Simulation summary

With CCSD(T)//ωB97X-D3(BJ), we obtain for the gas-phase dissociative ionization e⁻ + HfCl2(OEt) → HfCl2 + OEt⁺ (rearranged) + 2 e⁻ (remark: not checked against measurements; spin-contaminated) an E_th (thermochemical, 0 K) of 11.60 eV.

Calculations on the gas-phase ion-pair formation e⁻ + HNEtMe → C2H5⁻ + NHMe⁺ (rearranged) + e⁻ (parent molecule: ethylmethylamine) with ωB97M-V//ωB97X-D3(BJ) (remark: not checked against measurements) yield an E_th (thermochemical, 0 K) of 9.62 eV.

Calculations on the gas-phase dissociative ionization e⁻ + SiCl2(C2H4) → SiCl2⁺ + C2H4 + 2 e⁻ with B2GP-PLYP-D3(BJ)//ωB97X-D3(BJ) (remark: not checked against measurements) yield an E_th (thermochemical, 0 K) of 10.44 eV.

With B2GP-PLYP-D3(BJ)//ωB97X-D3(BJ), we obtain for the gas-phase dissociative electron attachment e⁻ + TiCl(NMe2)2 → TiCl(NMe2)⁻ + NMe2 (remark: not checked against measurements; a ground state's spin is unsure; spin-contaminated) an E_th (thermochemical, 0 K) of 3.09 eV.